Crystal	Space group	Case	Theory	Remark	Magnetic energy difference ΔE vs. the FM-start calculation [meV per Cr atom]
CrRh2Se4	C2/m, No. 12	spins 120° spiral	LDA	doubtful	-48.47
CrB2	Cmmm, No. 65	spins up-up-down-down	LDA	doubtful: it includes the strain energy of another functional's geometry	-13.31
BaCuCrAs2	I-4m2, No. 119	spins up-up-down	r2SCAN	doubtful	300.2
AgCrTeF2	P4/mmm, No. 123	spins 120° spiral	PBEsol	doubtful	64.04
CrNiSi	Pnma, No. 62	spins up-up-down-down	r2SCAN	doubtful	57.66
CrTe2	C2/m	spins 120° spiral	PBEsol	doubtful	48.58